compound & system & method & remark & E(TS) − E(adsorbed reactants) [eV] & energy of the transition state with respect to the infinitely separated reactants [eV] \\
\hline
amorphous SiO2 with 2.1 OSiMe3 and 2.1 OH per nm² & etch step (*O)3Si(OH) + HF(g) + H2O(g) → (*O)2SiF(OH) + *OH + H2O(g) (HF breaking the Si-O back bond, with H2O as the proton's relay), at the Si that starts bonded to O at 1.60, O at 1.61, O at 1.62 and O at 1.65 Å, whose 1.61 Å bond breaks, 1.45 nm² cell & HSE06-D3(BJ)//r2SCAN+rVV10 & r2SCAN+rVV10 missed its lab check on barriers; a higher saddle may lie on the way; a lower path may exist; one patch of a glass that a learned potential made; one site of one small amorphous model & 1.61 & 0.50 \\